Calculated properties

gaseous IrOF3, name: trifluorooxoiridium
functional: ωB97X-D3(BJ)
widest angle at iridium between Ir–F and Ir–O bonds: 148 degrees

gaseous IrOF3⁻, quartet, anion of: trifluorooxoiridium
functional: ωB97X-D3(BJ)
remark: a ground state's spin is unsure
widest angle at iridium between Ir–F and Ir–O bonds: 180 degrees